First-principles data

| Compound | Space group | System | Method | Electronic DOS in a window of about ±0.4 eV centered on the Fermi energy [states/eV per atom] |
|---|---|---|---|---|
| orthorhombic Al4PdRu3 | Pmmm | - | PBEsol | 0.517 |
| monoclinic InCu3 | C2/m | point defect Al_In, 1 out of 8 | SOGGA | 0.287 |
| tetragonal Au2RhY | P4/mmm | - | HSE06 | 0.144 |
| rhombohedral CuRuW2Nb4 | R-3m | point defect Mo_W, 1 out of 8 | r2SCAN | 0.547 |